Within HSE06-D3(BJ)//r²SCAN+rVV10, H2 adsorbed on amorphous SiO2 with 4.1 OH per nm², carrying the product of O-H* + Ru(C6H6)(chd) → O-Ru(C6H6)(chd·H)* (1.45 nm² cell) (remark: not checked against measurements; one patch of a glass that a learned potential made; the precursor's own reaction is doubtful; the reference surface relaxed to a lower form; the slab has a lower form) is found to have a non-dissociative adsorption energy (negative if bound) of -0.10 eV.